DFT results

[r2SCAN meta-GGA] Cu2Ga3Al in P-4m2, no. 115: electrons per atom (filled shells, Al 3p) = 2.1, band centre from the Fermi level (filled shells, Al 3p) = -3.95 eV
[r2SCAN meta-GGA] Hf2Pd3In in Cmmm, no. 65: electrons per atom (filled shells, In 5p) = 2.4, band centre from the Fermi level (filled shells, In 5p) = -3.21 eV
[r2SCAN meta-GGA] YAl4 in Imma, no. 74: electrons per atom (filled shells, Y 4d) = 2.5, band centre from the Fermi level (filled shells, Y 4d) = -2.45 eV, electrons per atom (filled shells, Al 3p) = 2.1, band centre from the Fermi level (filled shells, Al 3p) = -3.62 eV
[r2SCAN meta-GGA] Pd6CuSb2 in C2/m, no. 12: electrons per atom (filled shells, Sb 5p) = 3.3, band centre from the Fermi level (filled shells, Sb 5p) = -4.67 eV
[r2SCAN meta-GGA] K2Ca3Si3O10 in P-1: electrons per atom (filled shells, K 3p) = 6.0, band centre from the valence band top (filled shells, K 3p) = -12.05 eV, electrons per atom (filled shells, Si 3p) = 0.9, band centre from the valence band top (filled shells, Si 3p) = -4.21 eV, electrons per atom (filled shells, O 2p) = 5.3, band centre from the valence band top (filled shells, O 2p) = -2.51 eV
[r2SCAN meta-GGA] Al2Ge2O7 in C2/m, no. 12: electrons per atom (filled shells, Al 3p) = 0.7, band centre from the valence band top (filled shells, Al 3p) = -3.57 eV, electrons per atom (filled shells, Ge 4s) = 0.5, band centre from the valence band top (filled shells, Ge 4s) = -7.53 eV, electrons per atom (filled shells, Ge 4p) = 1.0, band centre from the valence band top (filled shells, Ge 4p) = -4.35 eV
[r2SCAN meta-GGA] MgTe3O8 in C2/c, no. 15: electrons per atom (filled shells, Te 5s) = 1.2, band centre from the valence band top (filled shells, Te 5s) = -8.92 eV, electrons per atom (filled shells, Te 5p) = 1.6, band centre from the valence band top (filled shells, Te 5p) = -5.20 eV, electrons per atom (filled shells, O 2p) = 5.1, band centre from the valence band top (filled shells, O 2p) = -3.18 eV
[r2SCAN+rVV10] Cs4Ga2S5 in P-1, no. 2: electrons per atom (filled shells, Cs 5p) = 5.9, band centre from the valence band top (filled shells, Cs 5p) = -7.81 eV, electrons per atom (filled shells, Ga 4s) = 0.9, band centre from the valence band top (filled shells, Ga 4s) = -6.94 eV, electrons per atom (filled shells, Ga 4p) = 1.7, electrons per atom (filled shells, S 3p) = 5.0